Calculated properties

With scalar-relativistic CCSD(T), we obtain for an isolated pair of neutral Rb and Au atoms (lowest electronic state found, head-on collision, by centre-of-mass energy) (remark: not checked against measurements) an internuclear separation at closest approach for E = 1000 eV of 0.713 Å and an internuclear separation at closest approach for E = 3000 eV of 0.520 Å.
With r2SCAN, we obtain for H_i defect in amorphous In-Ga-Zn oxide, cation ratio In:Ga:Zn = 1:3:6 (charge -1, with H bonded to Ga at 1.57 Å, In at 2.44 Å, and 2.53 Å from the nearest O) (remark: a learned potential made the glass; this method's wavenumbers just missed their lab check) a wavenumber of the stiffest harmonic H mode of 1890 cm^-1 and a Bader atomic charge of H of -0.43 e.
Calculations on near-interfacial V_O in an amorphous SiO2/InGaZnO4 bilayer, both layers amorphous (6.3 Å into the amorphous InGaZnO4 from interface 2, total charge 0, reaction: the O vacancy + H2 → 2 H on its cations) with HISS (remark: one path at one site in one model; an end point may not be fully relaxed; the products have a lower arrangement; not checked against measurements) yield a FS energy referenced to the separated reactants, neutral site and gas-phase H2 of 0.32 eV.
Calculations on gaseous MgH(OiPr)⁺ (doublet, cation of: hydrido(isopropoxo)magnesium) with ωB97X-D3(BJ) yield a Hirshfeld atomic charge of Mg of 0.80 e, a Hirshfeld charge of the lone H atom attached to the central Mg atom of -0.18 e, a Hirshfeld charge on the isopropoxide ligand of 0.38 e, a Hirshfeld Nα − Nβ for the Mg atom of 0.03, a Hirshfeld spin population on the terminal H atom bonded to the central Mg of 0.00 and an integrated Hirshfeld spin density on the isopropoxy group of 0.98.
Calculations on interstitial Ta in monoclinic As2Se3 [P21/c] with r²SCAN+rVV10 with HSE06 band edges (remark: a lower state may be missing; spin-orbit coupling matters here, and is left out; less sure for a partly filled d or f shell; a charge may not be stable; an unsure finite-size correction) yield an ε(+4/+1) − Ev of 0.27 eV and an Ec − ε(+4/+1) of 1.73 eV.
Calculations on NaCl-type Al0.75Sc0.25N with calcium substituting for 12.5% of the cations and charge-balancing vacancies at 4.17% of the nitrogen positions (stress-free, one quasi-random Al30Sc12Ca6N46 cell) with r²SCAN+rVV10 yield a cell volume normalised by the number of cation sites of 19.66 Å³.
With ωB97M-V//ωB97X-D3(BJ), we obtain for the breakup of the free negative ion IrCl3(OH)⁻ into IrCl2(OH) and Cl⁻ fragments (remark: not checked against measurements; a ground state's spin is unsure) a fragmentation energy at 0 K of 3.13 eV.
Calculations on layer of Ir adatoms on the (110) surface of IrAl with mixed Al-Ir termination (1.02 nm² cell) with rev-vdW-DF2 yield a work function at a coverage of 1.0 per nm² of 5.06 eV, a mean Bader partial charge summed over each adsorbate, at 1.0 adsorbates per square nanometer of -1.11 e, a work function at a coverage of 15.6 per nm² of 5.60 eV and a mean Bader partial charge summed over each adsorbate, at 15.6 adsorbates per square nanometer of -0.39 e.
With ωB97M-V//r²SCAN+rVV10, we obtain for the reaction N-SiH(NMe2)2* + N2H4 → N-SiH(NMe2)(NHNH2)* + HNMe2 (co-reactant's ligand exchange; following N-H* + SiH(NMe2)3 → N-SiH(NMe2)2* + HNMe2; the grafted Si is bonded to one NH of the surface) on β-Si3N4(0001), surface coverage 6.0 NH2 nm⁻² and 6.0 NH nm⁻² (1.50 nm² cell) (remark: not checked against measurements) a ΔE_ads before reaction (negative if bound) of -0.50 eV, an energy of reaction between isolated reactants and isolated products of 0.18 eV, a best-site reaction energy including product desorption, from separated reactants to separated products (best of the sites found) of -0.01 eV, a reaction energy from separated reactants to adsorbed products, before desorption of -0.23 eV and a desorption energy E_des (gaseous product) of 0.41 eV.
Calculations on Mg replacing B in c-BN with DD-RSH-CAM (remark: this method missed its lab check on levels) yield an emission FWHM at 300 K for electron capture in charge state 0 of 0.64 eV.
With r²SCAN with spin–orbit coupling + Boltzmann transport with a constant relaxation time, we obtain for Ba3Pt4Al4 [Cmcm] (r2SCAN structure, axes b < a < c) (remark: the same calculation in r2SCAN missed its lab check on Hall coefficients for a constant mean free path) an ordinary Hall coefficient R0 at 295 K in a weak field parallel to a (negative for electron-like carriers) of -13.8 ×10⁻¹⁰ m³/C, a weak-field ordinary Hall coefficient at 295 K with the magnetic field along the b axis of -11.3 ×10⁻¹⁰ m³/C, a low-field ordinary Hall coeff. (295 K, B ∥ c, n-type negative) of 5.06 ×10⁻¹⁰ m³/C and a direction-averaged ordinary low-field Hall coefficient RH at 295 K (negative for electrons) of -6.70 ×10⁻¹⁰ m³/C.
With r²SCAN ΔSCF on r²SCAN+rVV10 geometries, we obtain for a surface Mo atom (bonded to 2 O and 10 Mo, and to C of the adsorbate; 1.0 Å below the adsorbate-free surface's top heavy atom) beside intact adsorbed tricarbonyl(1,3-cyclohexadiene)ruthenium on O(2×1)/Mo(110) with threefold-hollow adsorption at θ_O = 0.5 (coverage 0.89 per nm²) (remark: its lab check passed, but had no case like this; at best metastable, as a reacted form is lower) a Mo 3d5/2 binding energy (referenced to the Fermi level, calibrated to one measured line) of 228.22 eV, a molybdenum 3d5/2 core-electron binding energy shift (ΔCEBE) from the same level in the substrate of 0.33 eV, an initial-state contribution to the Mo 3d5/2 core-level shift relative to the substrate peak of 0.39 eV and a ΔBE_final(Mo 3d5/2) vs. substrate peak of -0.06 eV.
With r²SCAN+rVV10, we obtain for a surface Ga atom (bonded to 5 O; 1.4 Å below the adsorbate-free surface's top heavy atom) beside intact adsorbed Si2Cl6 on a-InGaZnO4 (6.9 OH/nm²) (coverage 0.86 per nm²) (remark: one small patch, and a learned potential made the glass; the surface is metastable, as it has a lower form; at best metastable, as a reacted form is lower; a bond of the surface opens) a d_min(Ga–O) of 1.80 Å and a d_max(Ga–O) of 2.26 Å.
Calculations on a freestanding (111) thin film (t = 1.1 nm) of Rh [Fm-3m] (5 atomic layers, with 8 N atoms/nm² adsorbed in an ordered layer on the top face, 300 K, current along [1-21]) with RPBE on rescaled r²SCAN geometries (remark: not checked against measurements; functionals differ widely on its moments) yield a G_ball/W of 21.8 G₀/nm, a specific ballistic conductance Gb/A of 1.52 ×10¹⁵ S/m², a ratio of ballistic conductance per cross-sectional area to that of the bulk of 0.673, an electrical conductivity normalized to the bulk value for the same constant relaxation time of 0.460 and a ballistic conductance relative to the clean film along the same crystal direction of 0.856.
With r²SCAN+rVV10//rev-vdW-DF2, we obtain for Al–acac cleavage in Al(CH3CH(CH2)CH3)(acac)* forming Al(CH3CH(CH2)CH3)* and acac* on the Al/Rh-terminated (110) surface of RhAl (acac: acetylacetonate) (remark: the same calculation in rev-vdW-DF2 missed its lab check; no saddle was found on the path) a forward barrier on the proposed reaction coordinate, measured from the adsorbed reactant of 1.36 eV.
Calculations on gaseous Pt(acac)2 (acac: acetylacetonate) with PBE0-D3(BJ) yield a dipole moment μ of 0.01 D, a HOMO energy of -5.95 eV, a theoretical HOMO–LUMO energy gap of 4.65 eV, a zero-point vibrational energy (ZPVE) of 598.5 kJ/mol and a S° at 298 K of 539 J/(mol K).
Calculations on the gas-phase dissociative electron attachment e⁻ + RhH(chd) → Rh(chd)⁻ + H (chd: 1,3-cyclohexadiene) with B2GP-PLYP-D3(BJ)//ωB97X-D3(BJ) (remark: not checked against measurements; spin-contaminated) yield a thermochemical threshold at 0 K of 2.75 eV.
Calculations on substrate-free 1L black phosphorus (phosphorene) with one adsorbed Fe atom with dielectric-dependent range-separated hybrid r²SCAN yield a preferred charge state when the Fermi level lies at the middle of the band gap of 0.00 e, a largest stable q (signed) of 1 e and a q_min (stable charge states) of -1 e.
With r2SCAN, we obtain for the F–H complex (F_O–H_i) in monoclinic HfO2 [P2_1/c] (on the O site with 3 Hf neighbours at a mean 2.08 Å, net spin 0 μB at charge 0 and 1 μB at charge -1) (remark: one charge is never the lowest (negative U); one charge would lose its carrier to a band; such energies were too low in their lab check) a Franck-Condon photoionization energy for electron release from charge -1 of 0.65 eV.
Calculations on the model's 22 O atoms bonded to two Hf and one Zr in the orthorhombic Hf0.5Zr0.5O2 in a stack of orthorhombic Hf0.5Zr0.5O2 sandwiched between W(001) electrodes with PBEsol on r²SCAN geometries (remark: atoms' shifts narrowly missed their lab check; one small model of the interface; the shift's zero is unsure by a few tenths of an eV) yield a mean initial-state O 1s binding-energy shift (relative to the mean line 3 to 5.5 Å from the metal in the orthorhombic Hf0.5Zr0.5O2) of -0.32 eV, a lowest initial-state O 1s binding-energy shift (relative to the mean line 3 to 5.5 Å from the metal in the orthorhombic Hf0.5Zr0.5O2) of -0.54 eV and a highest initial-state O 1s binding-energy shift (relative to the mean line 3 to 5.5 Å from the metal in the orthorhombic Hf0.5Zr0.5O2) of -0.05 eV.
With LAK on r²SCAN geometries, we obtain for As-doped Si3Ge (P-4m2, 2.08% of Ge sites substituted, 2.5×10²⁰ cm⁻³) (ordered alloy, periodic array of neutral dopants, at the undoped r2SCAN lattice, no spin-orbit coupling) (remark: the same calculation in HSE06 missed its lab check) a theoretical Eg(charged) − Eg(neutral) for the undoped host with as many extra electrons in jellium of 0.002 eV.
Calculations on the reactant-side complex (gas-phase ligand exchange, AlH(CH3)2 + BH3 → AlH2(CH3) + BH2CH3) (singlet) with ωB97X-D3(BJ) yield a ΔS with respect to the free reactants at 298 K and 1 bar of -151.9 J/(mol K), a length of the additional Al-B bond between the two reactants of 2.18 Å, a MBO of the extra Al–B bond between the two reactants of 0.35, a length of the additional H-B bond between the two reactants of 1.28 Å, a MBO of the extra H–B bond between the two reactants of 0.55 and a net charge of the first reactant fragment from Hirshfeld population analysis of 0.21 e.
With PBEsol ΔSCF on r²SCAN+rVV10 geometries, we obtain for a C atom (bonded to 3 H and C; one of 2 alike) of intact adsorbed acetylacetone (enol) on clean Co(0001) surface (coverage 1.19 per nm²) (remark: its lab check passed, but had no case like this) a C 1s binding energy (referenced to the Fermi level, calibrated to one measured line) of 284.50 eV.
With r²SCAN+rVV10, we obtain for Mo(CO)6 adsorbed on a full inhibitor layer of HCOOH (bound by HCOOH + OH* → CHO2* + H2O; 4.5 per nm²), less one molecule per cell, on amorphous Al2O3 with 7.2 OH per nm² (1.11 nm² cell) (remark: not checked against measurements; one patch of a glass that a learned potential made; the slab has a lower form) an energy change on adsorption of the intact molecule (negative if bound) of -0.68 eV.